| Crystal | Symmetry | Method | Result |
|---|---|---|---|
| C20H10N4O2 | P-1 | r2SCAN+rVV10 | C11 22.2 GPa; C12 13.5 GPa; C13 11.5 GPa; C22 51.2 GPa; C23 6.2 GPa; C33 47.7 GPa |
| HgCrO4 (mercury chromium oxide) | Cmcm | r2SCAN | C11 117 GPa; C12 45.4 GPa; C13 50.5 GPa; C22 49.6 GPa; C23 32.5 GPa; C33 68.1 GPa |
| Sc3Zr3CuTe2 | P-62m | r2SCAN | C11 179 GPa; C12 64.9 GPa; C13 61.9 GPa; C33 174 GPa; C44 78.4 GPa |
| Ti-V-In compound TiVIn2 | P4/mmm | r2SCAN | C11 176 GPa; C12 34.9 GPa; C13 63.8 GPa; C33 151 GPa; C44 81.9 GPa; C66 18.6 GPa |